r2SCAN-D4//ωB97X-D3(BJ) gives the gas-phase dissociation Zr(MeCp)(OMe) → Zr(MeCp) + OCH3 (remark: not checked against measurements; a ground state's spin is unsure) a bond dissociation energy at 0 K of 4.97 eV.
rev-vdW-DF2 gives an ordered monolayer of the alkene C14H28 (Si-H* + R-CH=CH2 → Si-CH2CH2R*, R = dodecyl) on (111)-oriented silicon passivated with one hydrogen atom on each topmost atom (packing density 5.21 molecules/nm², 2 per supercell) (remark: not checked against measurements) a reaction energy per molecule relative to the uncoated surface and gas-phase molecules (negative = favorable) of -1.70 eV and an area-normalized reaction energy with respect to the uncoated substrate and the vapor (negative values favorable) of -8.9 eV/nm².
r2SCAN-D4//ωB97X-D3(BJ) predicts that the gas-phase dissociation WFCl → WF + Cl (remark: not checked against measurements; includes a large, rough spin-orbit shift; a ground state's spin is unsure) has a bond dissociation energy at 0 K of 4.48 eV.
CCSD(T) with measured sublimation enthalpies gives the reaction Mo(PhEt)2(g) + 32/3 O3(g) → Mo(s) + 16 CO2(g) + 10 H2(g) (PhEt: ethylbenzene) an enthalpy of reaction at 298 K of -83.45 eV.
RPBE//rev-vdW-DF2 predicts that CH3CH(CH3)NCH* → CH3CH(CH2)NCH* + H* on Al/Co-terminated CoAl(110) has a transition-state energy relative to the adsorbed reactant of 1.13 eV.
DFT-HSE06 predicts that P migration by the interstitial mechanism in beta-Si3N4 (P63/m) (path: the lowest for long-range travel along one line, charge -1) (remark: not checked against measurements) has a minimum eigenvalue of ΔPij = Pij(saddle) − ⟨Pij(ground state)⟩, averaged over orientations, P being the elastic dipole tensor (positive for expansion) of -13.0 eV, a middle principal value of the elastic dipole difference between the transition state and the orientational average of the ground state, positive for expansion of 0.5 eV and a max. principal value of the migration dipole tensor, transition state minus orientational average of the ground state (> 0 for expansion) of 4.0 eV.
DFT-r2SCAN predicts that an In atom (bonded to 6 O; 3.51 Å from the defect) at an O vacancy holding one H (charge -1; as H on metal; the missing O was bonded to 1 In, 1 Ga and 2 Zn; nearest metals Ga at 2.0 Å, In at 2.1 Å, Zn at 2.3 Å, Zn at 2.4 Å and In at 3.6 Å) in InGaZnO4 (amorphous) (remark: such values missed their lab check, which had only other elements; a learned potential made the glass; it may ionize in a larger cell; metals trap two of the electrons, and in HSE06 such forms are almost never as stable as charge +1) has a ¹¹⁵In quadrupole coupling C_Q (eQV_zz/h) of -142 MHz and a quadrupolar asymmetry of 0.56.
ωB97M-V//ωB97X-D3(BJ) gives the gas-phase ion-pair formation e⁻ + SeCl(OEt) → Se(OEt)⁺ + Cl⁻ + e⁻ (remark: not checked against measurements) a thermochemical threshold at 0 K of 7.61 eV.
harmonic transition-state theory on r2SCAN+rVV10//rev-vdW-DF2 predicts that the reaction RuCp2* → Ru(cyclo[CCHCHCHCH])(Cp)* + H* on Ru(0001) precovered with 7.5 NH per nm² (1.59 nm² surface supercell) (remark: the same calculation in rev-vdW-DF2 missed its lab check on clean surfaces' barriers; may be too fast, as any rise to the separated fragments isn't counted) has a log10(kf/s⁻¹) at 200 °C of 9.9, a log10(kf/s⁻¹) at 300 °C of 10.4 and a log10(kf/s⁻¹) at 400 °C of 10.7.
DFT-r2SCAN gives cubic Li2AgAl (F-43m) (remark: not checked against measurements) an open-sheet share of the Fermi surface area of 87 % and a closed hole pocket share of the Fermi surface area of 14 %.
ωB97X-D3(BJ) predicts that gaseous GaCl2(OiPr)⁻ (doublet, anion of: dichloro(isopropoxo)gallium) has a Hirshfeld charge on Ga of 0.20 e, a Hirshfeld net atomic charge on each chlorine of -0.39 e, a q_Hirshfeld(OiPr) of -0.44 e, a Hirshfeld spin density on Ga of 0.72, a Hirshfeld spin population per Cl atom of 0.11 and an integrated Hirshfeld spin density on the isopropoxy group of 0.08.
harmonic transition-state theory on rev-vdW-DF2 predicts that the elementary step CHC(C)C* + * → CCC* + CH* on Ni(111) (remark: this method missed its lab check on barriers) has a log10(kf/s⁻¹) at 200 °C of 8.1, a log10(kf/s⁻¹) at 300 °C of 9.0, a log10(kf/s⁻¹) at 400 °C of 9.7 and a log10(k_rev/s⁻¹) at 300 °C, per site at unit coverages of 4.2.
r2SCAN+rVV10 on r2SCAN geometries gives an added Rb atom in a-SiO2 (q = +1, midgap Fermi level, mean over the most stable site in each supercell) (remark: not checked against measurements; a learned potential made the glass) a solution energy relative to bulk Rb of -2.75 eV and a solution energy relative to a free rubidium atom of -3.58 eV.
scalar-relativistic Hartree-Fock gives an isolated pair of neutral Ni and Ru atoms (lowest electronic state found, relative to the separate atoms) (remark: not checked against measurements) a V(r = 0.7 Å) of 553.0 eV, a V(r = 0.8 Å) of 314.9 eV, a V(r = 0.9 Å) of 187.6 eV, a V(r = 1 Å) of 115.3 eV, a V(r = 1.1 Å) of 72.54 eV and a V(r = 1.2 Å) of 46.79 eV.
DFT-PBEsol gives tetragonal CaPb (P4/mmm) (DFT-r2SCAN optimised crystal structure) (remark: the lattice has imaginary phonons at 295 K in one or more functionals) a vF (Fermi-surface average) of 11.3 ×10⁵ m/s.
ωB97M-V//ωB97X-D3(BJ) predicts that the gas-phase dissociation Mo(NtBu)2Cl⁻ → Mo(NtBu)Cl + NtBu⁻ (remark: not checked against measurements) has a 0 K dissociation energy of 5.77 eV.
HSE06 on r2SCAN+rVV10 geometries gives a heterostructure of monolayer MoS2 on polar monolayer CuInP2S6 (commensurate 2×2 on 1×1 cell with the polar layer strained, its dipole moment away from MoS2, contact on the side without Cu) (remark: not checked against measurements) a calculated band gap of 1.55 eV.
DFT-HSE06 gives monoclinic (P21/c) Hf0.5Zr0.5O2 with La on 6.25% of the cation sites, Ti on 3.12% of the cation sites and compensating vacancies on 1.56% of the O sites (stress-free, one quasi-random Zr15Hf14La2TiO63 cell) (remark: not checked against measurements) a calculated band gap (counting any defect levels) of 4.45 eV.
ωB97M-V/SMD//B3LYP-D4 gives the first transition state in the aqueous cleavage of the Si-C bond of SiF3-CH3 (a cluster model of a low-k organosilicate) by OH⁻ (1 further explicit water, etchant at 1 mol/L, associative path; at this point: Si-O forms and H transfer) a Si–C(leaving group) Wiberg bond index of 0.85, an intrinsic atomic orbital partial charge on the central silicon atom of 2.01 e, an intrinsic atomic orbital (IAO) charge of the departing carbon of -0.96 e and a Wiberg bond index of the forming Si–O bond of 0.06.
r2SCAN-D4//ωB97X-D3(BJ) predicts that the gas-phase dissociative ionization e⁻ + MoOCl(NMe2) → MoCl(NMe2) + O⁺ + 2 e⁻ (remark: not checked against measurements; a ground state's spin is unsure) has a thermochemical threshold at 0 K of 20.32 eV.
PBEsol on HSE06 geometries predicts that the model's 66 C atoms bonded to four Si in the 4H-SiC in a stack of SiO2 (nitrided) on SiC (4H polytype, (11-20) plane) (remark: atoms' shifts narrowly missed their lab check; one small model of the interface) has a mean initial-state C 1s binding-energy shift (relative to the mean line inside the 4H-SiC) of 0.03 eV, a lowest initial-state C 1s binding-energy shift (relative to the mean line inside the 4H-SiC) of -0.27 eV and a highest initial-state C 1s binding-energy shift (relative to the mean line inside the 4H-SiC) of 0.62 eV.
ωB97M-V//ωB97X-D3(BJ) gives gaseous Zr(allyl)Cl3 (name: (allyl)trichlorozirconium) a ΔE_relax (cation, neutral geometry → cation geometry) of -0.63 eV and an energy change on structural relaxation of the anion after vertical electron attachment of -0.55 eV.
DFT-r2SCAN gives an O interstitial in rutile magnesium fluoride (P42/mnm) (remark: the spin is unsure; a lower state may be missing) an unpaired-electron count n_unp at a net charge of +2 of 2, an unpaired-electron count n_unp at a net charge of +1 of 1, an unpaired-electron count n_unp at a net charge of 0 of 0.0, an unpaired-electron count n_unp at a net charge of -1 of 1, a μ_O in the PAW sphere at defect charge state q = +2 of 1.12 μ_B and a μ_O in the PAW sphere at defect charge state q = +1 of 0.63 μ_B.
RPBE on rescaled r2SCAN geometries gives a free-standing 1.86 nm thick (111) film of NiSi2 (Fm-3m) (18 atomic layers, both faces Si-terminated and cut 0.78 Å above the next Ni layer) an electronic density of states at the Fermi energy, N(EF) of 0.372 states/(eV atom).
LAK gives B2 MgAg (DFT-r2SCAN optimised crystal structure) a specific Sharvin conductance, (001) plane of 0.793 ×10¹⁵ S/m², a specific Sharvin conductance, (110) plane of 0.798 ×10¹⁵ S/m² and a specific Sharvin conductance, (111) plane of 0.850 ×10¹⁵ S/m².
DFT-HSE06 predicts that a C atom occupying an O lattice site in α-quartz silicon dioxide (P3221) (total magnetic moment 1 μB for q = +1 and 2 μB for q = 0, metastable configuration at q = 0) (remark: one charge is never the lowest (negative U); such energies were too low in their lab check) has an E_opt (vertical), electron photoionization to the conduction band from charge 0 of 5.30 eV and a vertical PL energy, valence band hole captured by the defect at q = 0 of 2.52 eV.
DFT (LDA) predicts that Ba-doped tetragonal (P42/nmc) ZrO2 with Ba on 6.25% of cation sites and compensating vacancies on 3.12% of O sites (film constrained in plane to the (111) net of the polar phase, biaxially strained by +2%, own lowest-energy orientation, alloy modeled by one Zr30Ba2O62 SQS) (remark: not checked against measurements; the tetragonal cell is distorted, and is tetragonal only on average) has a calculated band gap (counting any defect levels) of 3.60 eV.
HSE06 (partly with r2SCAN force constants) + T-matrix and Boltzmann transport gives As on P's site in zinc-blende InP (F-43m) (neutral, 1e20 defects/cm³) (remark: the same calculation in r2SCAN missed its lab check) an average phonon-defect scattering rate at 0.5 THz of 0.0075 ns⁻¹, an average phonon-defect scattering rate at 1 THz of 0.19 ns⁻¹, an average phonon-defect scattering rate at 1.5 THz of 3.1 ns⁻¹, an average phonon-defect scattering rate at 2 THz of 18 ns⁻¹ and an average phonon-defect scattering rate at 3 THz of 8.7 ns⁻¹.
RPBE//rev-vdW-DF2 gives the reaction TiF4(g) + 5/2 [AlI3]2(g) + 7/2 H2(g) → TiAl(s) + 4 AlFI2(g) + 7 HI(g) (remark: this method missed its lab check, putting depositions too far uphill) an E_elec(products) − E_elec(reactants) of 8.04 eV, a Gibbs free energy change at 200 °C for gaseous reactants and products each at 1 bar of 4.54 eV, a Gibbs free energy change at 300 °C for gaseous reactants and products each at 1 bar of 3.89 eV and a Gibbs free energy change at 400 °C for gaseous reactants and products each at 1 bar of 3.25 eV.
r2SCAN+rVV10 predicts that a full inhibitor layer of CF3COOH (bound by CF3COOH → C2O2F3* + ½ H2) on clean Cu(111) (grafting density 6.1 molecules/nm², 1.48 nm² simulation cell) has an E_vac − EF of 6.32 eV.
r2SCAN + spin-orbit coupling gives LiIrIn2 (Fm-3m) (r2SCAN structure) a specific Sharvin conductance, (001) plane of 0.735 ×10¹⁵ S/m², a specific Sharvin conductance, (110) plane of 0.730 ×10¹⁵ S/m² and a specific Sharvin conductance, (111) plane of 0.746 ×10¹⁵ S/m².
r2SCAN-D4//ωB97X-D3(BJ) predicts that the gas-phase abstraction GaF3 + H → GaF2 + HF (remark: the same calculation in ωB97M-V missed its lab check on activation energies) has an enthalpic barrier at 298 K from infinitely separated reactants along the doublet reaction path of -0.6 kJ mol⁻¹.